r2SCAN+rVV10 gives fluorine atom replacing sulfur in a free-standing 1T-HfS2 monolayer (remark: a shallow level, mostly set by the cell's size; depends on the cell's size; such values missed their lab check) a (0/+) thermodynamic transition level above the valence band edge of 1.42 eV, a (0/+) thermodynamic transition level below the conduction band edge of 0.20 eV and a (+1/0) transition level referenced to vacuum of -5.29 eV.

HSE06 gives an oxygen interstitial next to aluminum at the gallium position (O(i)–Al(Ga)) in IGZO (InGaZnO4) (space group P2/m, No. 10) (ordered cations, ground-state configuration in each charge state) (remark: not checked against measurements) a (+/2+) thermodynamic transition level above the valence band edge of 0.39 eV, a pressure coefficient of the (+2/+1) transition level relative to the valence band maximum of -16 meV/GPa and a pressure coefficient of the (+2/+1) transition level relative to the conduction band, as depth below the CBM of 39 meV/GPa.

r2SCAN with HSE06 band edges predicts that tantalum at an interstitial site (Ta(i)) in rhombohedral yttrium oxyfluoride (space group R-3m, No. 166) (remark: a lower state may be missing; spin-orbit coupling matters here, and is left out; less sure for a partly filled d or f shell; the host's gap may be too narrow) has a (+/2+) thermodynamic transition level above the valence band edge of 3.90 eV and a (+/2+) thermodynamic transition level below the conduction band edge of 2.74 eV.

dielectric-dependent range-separated hybrid r2SCAN gives the N-on-S substitutional defect in suspended monolayer 2H-MoS2 subjected to 2% equibiaxial tension (remark: such values missed their lab check) a (0/+) thermodynamic transition level above the valence band edge of 0.22 eV, a (0/+) thermodynamic transition level below the conduction band edge of 2.02 eV, a (+1/0) transition level referenced to vacuum of -6.29 eV, a (-/0) thermodynamic transition level above the valence band edge of 1.24 eV, a (-/0) thermodynamic transition level below the conduction band edge of 1.00 eV and a (0/-1) transition level referenced to vacuum of -5.26 eV.

DD-RSH-CAM gives silicon at an interstitial site (Si(i)) in hexagonal boron nitride (remark: a lower state may be missing; a charge may not be stable; this method missed its lab check) a (+/2+) thermodynamic transition level above the valence band edge of 3.13 eV, a (+/2+) thermodynamic transition level below the conduction band edge of 3.60 eV, a (0/+) thermodynamic transition level above the valence band edge of 3.36 eV and a (0/+) thermodynamic transition level below the conduction band edge of 3.37 eV.

DD-r2SCAN predicts that hydrogen at an interstitial site next to carbon at an interstitial site (H(i)–C(i)) in diamond cubic silicon (lowest-energy structure taken separately for each charge) has a (-/0) thermodynamic transition level above the valence band edge of 1.05 eV, a pressure coefficient of the (0/-1) transition level relative to the valence band maximum of -20 meV/GPa and a pressure coefficient of the (0/-1) transition level relative to the conduction band, as depth below the CBM of 3 meV/GPa.

r²SCAN predicts that interstitial O in amorphous In-Zn oxide (In:Zn = 2:1) (at a site where it rests at charge 0 as a peroxide ion, with O bonded to In at 2.21 Å, In at 2.27 Å, In at 2.27 Å, and O bonded to In at 2.09 Å, In at 2.36 Å, In at 2.64 Å) (remark: a learned potential made the glass; not checked against measurements, and a related check on crystals missed; one site in one model) has a (2-/0) thermodynamic transition level above the valence band edge of 0.28 eV.

r²SCAN predicts that the nitrogen vacancy next to a silicon-on-nitrogen antisite defect (V(N)–Si(N)) in beta-silicon nitride (on N bonded to 3 Si at 1.73 Å on average and N bonded to 3 Si at 1.74 Å on average, magnetization 0 μB per cell at charge +2 and 1 μB per cell at charge +1, not the lowest-energy form at charge +1) (remark: this method missed its lab check) has a (+/2+) thermodynamic transition level above the valence band edge of 2.15 eV and a (+/2+) thermodynamic transition level below the conduction band edge of 2.83 eV.